{"compound": "hexagonal V2AlC(0001) on a rhombohedral CuRhO2(11-20) substrate", "method": "r2SCAN+rVV10", "remark": "this method failed a lab check: work of separation", "work of separation [J/m²]": 4.82}
{"compound": "ZnS1−xTex (x = 0.5)/Zn0.8125Mg0.1875S0.75Te0.25 interface, coherently strained to (001)-oriented GaAs", "method": "HSE06 with spin–orbit coupling", "electron barrier from the first layer into the second [eV]": -0.286, "hole barrier from the first layer into the second [eV]": 0.477, "calculated first layer's gap [eV]": 2.154, "calculated second layer's gap [eV]": 2.345}